Within rev-vdW-DF2, the band of the Si-O stretch of OH bonded to Si (mixed with the bend of OH bonded to Si; motion of the slab's own bonds; the lower in wavenumber of 2 such; one mode per cell) at the reacting site after the step O-SiMe3* + AlMe3 → O-AlMe2* + SiMe4 (earlier: SiMe3(NMe2) binds at O-H and loses NMe2 as HNMe2) on (101) surface of α-cristobalite SiO2 with 4.9 Q³ silanols/nm² (1.6 nm² cell) (remark: not checked against measurements; the product may have lower forms) is found to have an infrared intensity (per cell, field normal to the surface) of 0.8 km/mol.